Simulation summary

Compound, Space group, System, Functional, Remark, Result, expt.
Co₂Pt₈ZnCd, I4/mmm, -, r2SCAN, without LO-TO splitting, highest phonon wavenumber at q = 0 (without LO–TO splitting) 249 cm^-1, -
NbPt₃, P4/mmm, -, BEEF-vdW, -, Debye temperature (elastic) 287.4 K, -
Cs₂K₃NaH₄Br₂, Amm2, -, WC, doubtful: it includes the strain energy of another functional's geometry, formation energy -0.73 eV atom⁻¹, -
CaMgVI₆, P312, "+2% biaxial strain in the (0001) plane, other dimensions held", vdW-DF-cx, -, total magnetic moment per atom 0.33 Bohr magnetons per atom, -
GeSSe, Cc, -, optB88-vdW, doubtful, hole conductivity effective mass (directional harmonic mean) 0.673 m_e, -
Cs2GaCl5, I4mm, -, AM05, -, electron effective mass m* 0.72 m_e, -
K₆O₂S, P-31m, at 3 GPa, HSE06, -, lattice constant a 6.781 Å; lattice constant c 6.074 Å; mass density 2.050 g/cc; mean nearest-neighbour (NN) spacing 2.588 Å; minimum distance from K to its nearest neighbors 2.532 Å; maximum first-shell bond length around potassium 2.532 Å, -
wurtzite GaP, P6₃mc, -, r2SCAN, -, formation energy -0.52 eV atom⁻¹, "GaP (sphalerite, F-43m): formation enthalpy = -24.4 kcal/mol (298 K, dissociation pressure)"
Mg2Si2PSb3, C2, -, PET-OMAD-S (machine-learned potential), -, average volume per atom 27.1 A^3/atom, -
LaPdGa₅, P4/mmm, -, MS1, doubtful, DOS near EF (about ±0.2 eV) 0.417 states/eV per atom, -
Mg₂BN₂Br, C2/c, -, r2SCAN, -, lowest Γ-point phonon frequency excluding acoustic modes (imaginary reported as negative) 66.59 cm^-1; one-third of the trace of the high-frequency dielectric tensor 3.491; n∞ (orientational average) 1.869, -
GeSiC2, R3m, -, r2SCAN, -, formation energy -0.01 eV atom⁻¹, -